DFT results

* PtCoSi4 (R-3m), (11-20) surface, 5.8 Å film: PBE work function 4.96 eV
* BiSb$_3$O$_4$Br$_4$, Pb dopant on a Sb site (site 2 of 2) in a sheet, 1 of 6 replaced: r2SCAN+rVV10 (remark: doubtful) work function 6.85 eV
* ZnAl$_3$C$_3$(11$\bar{2}$0) slab (R3m, no. 160), film thickness 8.4 Å: vdW-DF work function 4.72 eV
* PtNiSi$_2$(100) slab (Pmn2$_1$, no. 31), film thickness 5.3 Å: PBE work function 4.67 eV
* RuCoGeSi, slab model of the (100) surface, approximately 14 Å thick, indexed in the ordered unit cell, with Pb on the outermost Ge sites: PBEsol work function 3.92 eV
* α-Ca(110) slab, film thickness 13.5 Å: PBEsol work function 2.82 eV [expt.: Ca (Fm-3m): work function = 2.8 eV (polycrystal)]
* S(001) slab (Cmmm, no. 65), film thickness 10.3 Å: LDA work function 5.44 eV [expt.: S (Fddd): work function = 5.4 eV]
* Ni4GeSi, (010) film, about 10 Å thick (on the ordered crystal's own axes), with Pt for the outermost Ge: PBEsol work function 5.00 eV